DFT results

[r2SCAN meta-GGA] Sr4Bi6O19 (space group I23): vibrational frequency with the highest IR intensity = 460 1/cm, IIR of the strongest band = 5122 km/mol, combined IR intensity of all vibrational modes = 19912 km/mol, highest LO frequency of the IR-active modes = 653 1/cm
[r²SCAN with spin–orbit coupling] LuVO4 (lutetium vanadium oxide) (space group Cmcm), electrons in the conduction band: maximum S²σ/τ at 300 K = 4.9 ×10¹⁰ W/(m K² s), maximum S²σ/τ at 600 K = 12 ×10¹⁰ W/(m K² s), maximum S²σ/τ at 900 K = 19 ×10¹⁰ W/(m K² s)